Calculated properties

DFT (r2SCAN) run on HfTiTaN3 [P3m1], (11-20) surface, 4.6 Å film finished: DOS within ~0.2 eV of EF = 0.530 states/eV per atom
DFT-PBE run on germanium [P63/mmc, No. 194], (10-11)-oriented surface, 9.3 Å film finished: DOS within ~0.2 eV of EF = 0.411 states/eV per atom
DFT-PBEsol run on rock-salt zirconium nitride, (001)-oriented surface, 6.8 Å film finished: DOS within ~0.2 eV of EF = 0.321 states/eV per atom
DFT (r2SCAN) run on FeMoSi2 [P21, No. 4] finished: DOS within ~0.2 eV of EF = 0.552 states/eV per atom, spin polarisation near the Fermi level = -35.16 %, largest local magnetic moment (spin contribution) = 1.822 μ_B
PBE+D3(BJ) run on SbSe4V [P2/m, No. 10], isolated sheet, 2 layers (remark: doubtful: the cells may differ in a second way, such as a distortion that only some of them made, so their differences needn't come from the stated change) finished: DOS within ~0.2 eV of EF = 0.469 states/eV per atom, spin polarisation near the Fermi level = 36.64 %, largest local magnetic moment (spin contribution) = 0.521 μ_B
DFT-PBEsol run on GeIr, slab cut parallel to the (001) plane, about 9 Å thick finished: DOS within ~0.2 eV of EF = 0.435 states/eV per atom
DFT-PBEsol run on α-thallium, (11-20)-oriented surface, 10.3 Å film (remark: doubtful) finished: DOS within ~0.2 eV of EF = 0.550 states/eV per atom
r²SCAN+D3(BJ)-ATM run on Ca3GaAl2Sb [Imm2], (100) surface, 10.8 Å film finished: DOS within ~0.2 eV of EF = 0.383 states/eV per atom
DFT (LDA) run on C2Ge3Si3Sn2 [Cm, No. 8] finished: DOS within ~0.2 eV of EF = 0.098 states/eV per atom
rev-vdW-DF2 run on antifluorite diiridium phosphide, (111)-oriented surface, 12.9 Å film finished: DOS within ~0.2 eV of EF = 0.402 states/eV per atom
DFT-PBEsol run on HfWC [P3m1], (11-20) surface, 4.6 Å film finished: DOS within ~0.2 eV of EF = 0.585 states/eV per atom
DFT-PBEsol run on hcp Cd [P63/mmc], (0001) surface, 13.2 Å film (remark: doubtful) finished: DOS within ~0.2 eV of EF = 0.188 states/eV per atom
DFT (LDA) run on marcasite iron ditelluride, (110)-oriented surface, 11.9 Å film (remark: doubtful) finished: DOS within ~0.2 eV of EF = 0.971 states/eV per atom
DFT-PBE run on Au3In [I4/mmm], (100) surface, 4.1 Å film (remark: doubtful) finished: DOS within ~0.2 eV of EF = 0.292 states/eV per atom
DFT-PBE run on MoN3W2 [P-62m, No. 189], (10-10)-oriented surface, 8.6 Å film (remark: doubtful) finished: DOS within ~0.2 eV of EF = 0.609 states/eV per atom
DFT-PBE run on GeSiTaTi [Cm, No. 8], (010)-oriented surface, 5.4 Å film finished: DOS within ~0.2 eV of EF = 0.840 states/eV per atom
DFT (r2SCAN) run on orthorhombic cobalt monophosphide, (100)-oriented surface, 12.5 Å film finished: DOS within ~0.2 eV of EF = 0.483 states/eV per atom
optB86b-vdW run on rock-salt nickel oxide, (110)-oriented surface, 4.3 Å film (remark: doubtful) finished: DOS within ~0.2 eV of EF = 0.602 states/eV per atom
DFT (LDA) run on MnSb2Si [P3m1, No. 156] finished: DOS within ~0.2 eV of EF = 0.453 states/eV per atom, mean Fermi speed = 4.373 10⁵ m/s, spin polarisation near the Fermi level = -30.36 %, largest local magnetic moment (spin contribution) = 3.986 μ_B
DFT-PBEsol run on CTiW [P3m1, No. 156], (11-20)-oriented surface, 7.5 Å film finished: DOS within ~0.2 eV of EF = 0.791 states/eV per atom
LDA (VWN) run on α-ZrSi [Pnma], (001) surface, 7.9 Å film finished: DOS within ~0.2 eV of EF = 0.918 states/eV per atom
DFT (r2SCAN) run on Pb2Rh [I4/mcm, No. 140], (101)-oriented surface, 6.7 Å film finished: DOS within ~0.2 eV of EF = 0.558 states/eV per atom
PBE+rVV10L run on Hf3Se8V [C2/m, No. 12], isolated sheet, 1 layer (remark: doubtful) finished: DOS within ~0.2 eV of EF = 0.492 states/eV per atom
DFT-PBE run on TaNi2 [I4/mmm], (110) surface, 9.0 Å film finished: DOS within ~0.2 eV of EF = 0.627 states/eV per atom